ZnGa2Te2Se2 [C2]; DFT (PBEsol); m_h* (harmonic average over directions): 0.193 m_e; highest Γ-point phonon frequency of the simulation cell: 233.1 1/cm; Hill-averaged shear modulus G_H: 22.87 GPa; modulus of elasticity (Hill average): 57.28 GPa; Poisson's ratio (Voigt–Reuss–Hill average): 0.252; polycrystalline longitudinal elastic wave velocity v_l: 3.544 km/s
RbCsGeBrCl₃ [Imm2, no. 44]; HISS; m_h* (harmonic average over directions): 0.203 m_e; highest Γ-point phonon frequency of the simulation cell: 218.6 1/cm
BaSe2O6 [R3]; r²SCAN+D3(BJ) (remark: doubtful); m_h* (harmonic average over directions): 2.185 m_e
TiIrZnAl intermetallic [F4̄3m, no. 216]; DFT (PBEsol); m_h* (harmonic average over directions): 0.655 m_e; Hill-averaged shear modulus G_H: 49.54 GPa; modulus of elasticity (Hill average): 136.4 GPa; stiffness matrix element C11: 198.3 GPa; stiffness matrix element C12: 177.0 GPa
Cd₂PbSeTe₂ [Cm, no. 8]; DFT (r2SCAN); m_h* (harmonic average over directions): 0.669 m_e
BaCdO₂ (barium cadmium oxide) [P3₁21, no. 152]; rSCAN (remark: doubtful); m_h* (harmonic average over directions): 4.454 m_e
MgCdHgS₃ (magnesium cadmium mercury sulfide) [Cm, no. 8]; DFT (r2SCAN); m_h* (harmonic average over directions): 0.428 m_e
Cd₃Mg₂Se₃Te₂ [R3m, no. 160]; mTASK; m_h* (harmonic average over directions): 0.417 m_e